Calculated properties

r2SCAN gives hexagonal CaNi2H6 (No. 191) a ρλ figure of merit along the worst transport axis of 18.6 ×10⁻¹⁶ Ω m².
r2SCAN predicts that Zr2Ti2In (I4/mmm) has a density of electronic states at εF of 1.06 per eV per atom.